Simulation summary

crystal  symmetry  system  functional  remark  highest stable charge [e]  lowest stable charge [e]
ZrO2  P42/nmc  interstitial F  r²SCAN with HSE06 band edges  a lower state may be missing; a further charge may be stable  3  -1
4H-SiC  P63mc  chromium interstitial (Cr(i))  r²SCAN with HSE06 band edges  a lower state may be missing; a further charge may be stable  3  0.00